Calculated properties

formula, system, method, remark, "Hf 4f7/2 binding energy (referenced to the vacuum level of the adsorbate-free surface, calibrated to one measured line) [eV]"
bare monoclinic HfO2(001), "surface Hf atom (bonded to 4 O, and to Cl of the adsorbate; 0.9 Å below the adsorbate-free surface's top heavy atom) beside reacted SiMe3Cl (split into C3H9Si (on O) and Cl (on Hf)), coverage 0.95 per nm²", r2SCAN ΔSCF on r2SCAN+rVV10 geometries, "its lab check passed, but had no case like this; the surface is metastable, as it has a lower form; its calibration, in a metal, may not carry over; other products may be lower; less sure for a transition metal in a compound", 22.12